Computed values

monoclinic ZrO2 (P21/c, #14), Cl-vacancy pair (ClO–VO), charge -2, spin 1/2, on the O site with 4 Zr at a mean 2.21 Å and the O site with 3 Zr at a mean 2.09 Å, about C1 symmetry, nucleus: Zr with 6 O at 2.06 to 2.26 Å, 3.47 Å from the atom with the most spin by PBEsol on HSE06 geometries (remark: hardly checked against measurements for such a metal; the orbital term is left out, and may be large; the isotropic part lacks core polarization) -> axial ⁹¹Zr hyperfine coupling b (A∥ = a + 2b) -3.10 MHz
Si vacancy defect near the (001) Si/Si4O5N2 interface, 1.8 Å from interface 2 into the Si, bonded to 4 Si atoms by HISS (remark: one site in one model; includes a wider rearrangement of the stack; not converged with the cell's size; the same calculation in HSE06 missed its lab check) -> transition level above valence band of Si (0/-1) 1.08 eV
gaseous CuH(dmap), name: (1-dimethylamino-2-propoxo)hydridocopper by ωB97X-D3(BJ) -> Hirshfeld charge on the Cu atom 0.47 e, Hirshfeld charge on the lone H on the central Cu -0.25 e, Hirshfeld charge on the 1-dimethylamino-2-propoxo ligand -0.22 e, Hirshfeld spin population on the Cu atom 0.72, Hirshfeld spin population on the lone H on the central Cu 0.07, Hirshfeld spin population on the 1-dimethylamino-2-propoxo ligand 0.21
Si impurity at the Sigma 11 (113) symmetric tilt boundary about [1-10] in fcc Al, 1 solute atom per 0.93 nm² by PBEsol (remark: only its sign in r2SCAN was checked against measurements) -> Rice-Wang change in the work of separation per solute atom (negative if embrittling) (solute left where the cleavage finds it) -0.15 eV
amorphous HfO2 surface bearing 6.7 OH groups per nm², reaction BuPO3H2 → O2P(OH)Bu* + H* (by O-H scission; BuPO3H2 = butylphosphonic acid), in-plane cell area 1.19 nm² by ωB97M-V//r2SCAN+rVV10 (remark: r2SCAN+rVV10 missed its lab check on barriers; a lower path may exist; one patch of a glass that a learned potential made) -> activation barrier (from the adsorbed state) 0.02 eV, transition-state energy (relative to the separated reactants) -2.13 eV
CH3CCH2 on Ni/Si-terminated NiSi(111) with 13.0 preadsorbed Si atoms per nm², slab cell with a surface area of 1.16 nm² by optB88-vdW//rev-vdW-DF2 (remark: the same calculation in rev-vdW-DF2 missed its lab check on clean surfaces) -> formation energy (against CH4(g) and H2(g)) 1.50 eV, change in adsorption energy from the clean surface (positive if weaker) 0.15 eV
a-InGaZnO (In:Ga:Zn = 2:2:1), In atom (bonded to 5 O; 2.90 Å from the defect) at interstitial H (charge -1; as a hydroxyl; nearest metals In at 2.5 Å, In at 2.7 Å, Ga at 2.8 Å, In at 2.8 Å and In at 2.9 Å) by r2SCAN (remark: such values missed their lab check, which had only other elements; a learned potential made the glass; metals trap two of the electrons, and in HSE06 such forms are almost never as stable as charge +1) -> quadrupole coupling C_Q of ¹¹⁵In -345 MHz, field-gradient asymmetry η 0.45
diamond cubic Si (Fd-3m), N on Si's site next to interstitial O, charge -1, C1 symmetry, local vibrational mode: the 4th highest of 4 by r2SCAN -> harmonic wavenumber 632 cm-1, harmonic wavenumber (¹⁸O in place of ¹⁶O at the defect's O) 628 cm-1, harmonic wavenumber (¹⁵N in place of ¹⁴N at the defect's N) 631 cm-1
a-InGaZnO (In:Ga:Zn = 2:1:2), O atom (bonded to 1 In, 2 Ga and 1 Zn at 1.86 to 2.24 Å), defect-free, melt-quenched sample 2 by r2SCAN with semicore states (remark: such values missed their lab check; a learned potential made the glass) -> quadrupole coupling C_Q of ¹⁷O -3.38 MHz
Σ5 (430)/(100)[001] asymmetric tilt grain boundary in rock-salt MgO by r2SCAN -> shortest Mg-Mg distance 2.86 Å, shortest Mg-O distance 1.94 Å, shortest O-O distance 2.86 Å
otherwise H-covered 4H-SiC(0001), reaction SiH3* → SiH2* + H* (decomposition of an adsorbed fragment; the group's H moves to a surface Si atom that is two bonds from its site) at two neighbouring top atoms (Si-SiH3 and bare Si), 0.98 nm² cell by transition-state theory on rev-vdW-DF2//r2SCAN+rVV10 (remark: r2SCAN+rVV10 missed its lab check on barriers) -> log10 of the rate constant of crossing the barrier in s⁻¹ (1100 °C) 11.6, log10 of the rate constant of crossing the barrier in s⁻¹ (1350 °C) 11.8, log10 of the rate constant of crossing the barrier in s⁻¹ (1600 °C) 11.9
bixbyite In2O3 (Ia-3, #206), Ni incorporated on the In sublattice (NiIn), charge -1, spin 1, on the In site with 6 O at a mean 2.18 Å, about S6 symmetry, nucleus: O with 3 In at 2.11 to 2.19 Å and 1 Ni at 2.15 Å, 2.15 Å from the atom with the most spin, mean of 6 alike by HSE06 -> isotropic ¹⁷O hyperfine coupling a -17.9 MHz, axial ¹⁷O hyperfine coupling b (A∥ = a + 2b) -3.73 MHz, quadrupole coupling eQVzz/h of ¹⁷O 1.44 MHz, field-gradient asymmetry η 0.87, net spin on the atom (in its Voronoi cell) 0.035 electrons, net s spin on the atom (in its PAW sphere) 0.004 electrons
GaF4(H2O)2⁻ (aq), oct., spin mult. 1 by B3LYP-D4/C-PCM with no outer waters -> highest harmonic wavenumber 3825 cm-1
amorphous Si3N4, surface groups: 4.3 NH2/nm² + 4.3 NH/nm², reaction N-H* + Ru(EtCp)2 → N-Ru(EtCp)* + EtCpH (Ru(EtCp)2 = bis(ethylcyclopentadienyl)ruthenium) at a full inhibitor layer of HCOOH (bound by HCOOH + NH2* → CHO2* + NH3; 4.3 per nm²), less one molecule per cell,, at a gas pressure of 10 Pa, in a 1.16 nm² simulation cell by transition-state theory on ωB97M-V//r2SCAN+rVV10 (remark: not checked against measurements; an unconfirmed saddle; crowded by its periodic images; its edge-sharing tetrahedra may be unusually reactive; one patch of a glass that a learned potential made; the slab has a lower form; with estimated vibrations) -> Arrhenius activation energy of the reaction from the adsorbed state (250 °C) 3.19 eV, log10 of the rate constant of the reaction from the adsorbed state in s⁻¹ (250 °C) -17.8
amorphous In-Zn oxide (In:Zn = 1:1), O atom (bonded to 3 In and 1 Zn; 3.35 Å from the defect) at interstitial H (charge +1; as a hydroxyl; nearest metals In at 2.5 Å, In at 2.6 Å, In at 2.9 Å, In at 3.2 Å and Zn at 3.2 Å) by r2SCAN (remark: not checked against measurements; a learned potential made the glass; includes a lasting rearrangement of the glass; without the cell's charged background, about 0.2 eV higher per unit of positive charge; with the core hole its sign may differ) -> initial-state O 1s binding-energy shift (relative to its element's mean in the defect-free film) 0.21 eV, initial-state O 1s binding-energy shift (relative to the same atom without the defect) -0.03 eV
an isolated pair of neutral Y and Ba atoms, lowest electronic state found, relative to the separate atoms by scalar-relativistic r2SCAN (remark: not checked against measurements) -> interaction energy (1.4 Å apart) 62.88 eV, interaction energy (1.5 Å apart) 43.81 eV, interaction energy (1.6 Å apart) 30.42 eV, interaction energy (1.8 Å apart) 14.22 eV, interaction energy (2 Å apart) 6.252 eV, interaction energy (2.2 Å apart) 2.459 eV